Ni2ScSi3 (I4/mmm, No. 139) by DFT-r2SCAN → share of sunlight that a flat surface absorbs 46 %, plasmonic quality −ε1/ε2 at 633 nm 0.00, reflectance at 633 nm 51 %, transmittance of daylight through a film 10 nm thick 28 %, contrast of the reflectance between polarisations at 633 nm 12 points, mean ε2 of the transitions between bands from 800 to 2500 nm 28.5
CaIn2Bi (P4/mmm) by r²SCAN+rVV10 → share of sunlight that a flat surface absorbs 23 %, plasmonic quality −ε1/ε2 at 555 nm 1.11, reflectance at 555 nm 72 %, transmittance of daylight through a film 10 nm thick 25 %, contrast of the reflectance between polarisations at 555 nm 13 points, ratio of the second-greatest to the greatest of the three principal plasma energies 0.88